Simulation summary

| compound | space group | case | experiment | functional | remark | result |
|---|---|---|---|---|---|---|
| In<sub>3</sub>P<sub>2</sub>As | I-4m2 | - | - | DFT (LDA) | doubtful: the gap is so narrow that the bands may be inverted | electron effective mass 0.02 electron masses |
| WNb | Cmmm | on the lattice of TaNb | - | WC | - | density of states within about 0.2 eV of the Fermi level 0.717 states/eV per atom; mean Fermi velocity 6.664 10⁵ m/s |
| SrNbO<sub>2</sub>Te | P4/mmm | - | - | DFT (LDA) | - | density of states within about 0.2 eV of the Fermi level 0.404 states/eV per atom; shear modulus (Hill average) 44.37 GPa; Young's modulus (Hill average) 117.6 GPa; elastic constant C11 270.2 GPa; elastic constant C12 131.2 GPa; elastic constant C13 24.47 GPa |
| CaMg4Ta | P-6m2 | - | - | MACE-MPA-0 (machine-learned potential) | - | elastic constant C44 3.73 GPa |
| Al<sub>6</sub>PAs<sub>2</sub>Sb<sub>3</sub> | P3m1 | - | - | HSE03 | - | theoretical band gap 0.93 eV |
| LiScSTe | Pmm2 | - | - | DFT-PBEsol | - | lowest optical phonon at the zone centre (negative if imaginary) 74.57 cm⁻¹ |
| GeSi<sub>3</sub>O<sub>8</sub> | Cmmm | - | - | r²SCAN+rVV10 | - | theoretical band gap 4.96 eV |
| wurtzite SiGe | P6<sub>3</sub>mc | +1.2% uniaxial strain along [11-20] | Si0.5Ge0.5 (alloy, amorphous): optical gap = 1.43 eV (film, hydrogenated a-Si,Ge:H, about 50 at.% Ge, magnetron sputtered, Tauc plot) | GW (G0W0@PBEsol) | - | theoretical band gap 0.67 eV |
| Cu3CTe | Pmmm | - | - | DFT-PBE | - | density 6.996 g/cm³; mean distance to the nearest neighbour 2.132 Å; lattice constant a 3.100 Å; lattice constant b 3.859 Å; lattice constant c 6.552 Å; mean distance from the Te site to its 6 nearest neighbours 2.882 Å |
| ScBiFe<sub>2</sub>O<sub>6</sub> | R3 | no spin | - | MS2 | doubtful: it includes the strain energy of another functional's geometry | energy relative to the ferromagnetic start 60.39 meV per Fe atom |
| Ga<sub>4</sub>As | P-43m | - | - | DFT (LDA) | without LO-TO splitting | highest zone-center phonon 264 cm⁻¹ |
| K<sub>4</sub>CoSi<sub>2</sub>O<sub>7</sub> | P-1 | - | - | PBE+U | - | formation energy -2.46 eV per atom |
| Sb | I4<sub>1</sub>/amd | - | - | DFT-PBEsol | - | density of states within about 0.4 eV of the Fermi level 0.527 states/eV per atom |
| WHfS<sub>4</sub> | P-3m1 | - | - | PBE+D3(BJ) | - | formation energy -1.14 eV per atom |
| YCu2Lu | Fm-3m | - | - | SevenNet-l3i5 (machine-learned potential) | - | shear modulus (Hill average) 25.11 GPa; Young's modulus (Hill average) 67.57 GPa; elastic constant C11 108.7 GPa; elastic constant C12 55.18 GPa; elastic constant C44 24.07 GPa; Poisson's ratio (Hill average) 0.346 |
| NaLiNb<sub>2</sub>O<sub>6</sub> | R3 | -1.2% biaxial strain in the (0001) plane | - | GLLB-SC | - | hole mass (harmonic mean over directions) 3.147 m_e |